Simulation summary

compound & symmetry & system & method & result \\
\hline
Ca₂RhPdSn₄ & Amm2, no. 38 & silver replacing rhodium, 1 out of 4 & PBEsol & lattice constant a 7.410 Å; unit-cell edge length b 4.400 Å; lattice constant c 11.02 Å; average distance from the impurity site to the 9 nearest atoms 2.990 Å; change in average atomic volume 1.317 % \\
CeCoSi₂ & Cmcm, no. 63 & gallium replacing silicon (3-fold site), 1 out of 16 & r2SCAN & lattice constant a 4.055 Å; unit-cell edge length b 16.42 Å; lattice constant c 4.016 Å; average distance from the impurity site to the 3 nearest atoms 2.420 Å; change in average atomic volume 0.658 % \\
ilmenite CdSnO3 & R-3 & Lu substituting for Sn, 1 in 8 & PBEsol & lattice constant a 5.509 Å; lattice constant c 14.89 Å; average distance from the impurity site to the 6 nearest atoms 2.199 Å; change in average atomic volume 0.581 % \\
CdGa₂O₄ & P4̄2m, no. 111 & - & r2SCAN & lattice constant a 4.336 Å; lattice constant c 5.231 Å \\
ZrO2 & Pca21 & Ca substituting for Zr, 1 in 8 & HSE06 & lattice constant a 5.205 Å; unit-cell edge length b 5.183 Å; lattice constant c 5.193 Å; average distance from the impurity site to the 7 nearest atoms 2.374 Å; change in average atomic volume 3.411 % \\
MoIr₇ & Fm3̄m, no. 225 & cobalt replacing iridium (next to 12 Ir), 1 out of 28 & PBEsol & lattice constant a 7.658 Å; average distance from the impurity site to the 12 nearest atoms 2.692 Å; change in average atomic volume -0.725 % \\
TiFe₂Al₅ & I4/mmm, no. 139 & - & r2SCAN & lattice constant a 3.843 Å; lattice constant c 15.29 Å; volumetric mass density 4.330 g/cm^3; average nearest-neighbor distance 2.609 Å; minimum atomic pair distance r_min 2.572 Å \\
Al₃B₂P₅ & R3m, no. 160 & - & r2SCAN & lattice constant a 3.603 Å; lattice constant c 45.23 Å \\